DFT results

Compound	Case	Method	Bilayer binding energy [J m⁻²]
lead diiodide	freestanding sheet, untwisted bilayer, I over a subsurface I site of the other layer	MACE-MPA-0+D3(BJ) (machine-learned potential)	0.185